PBEsol run on ScVSiGe (space group Pmc21) finished: average volume per atom = 15.6 Å³/atom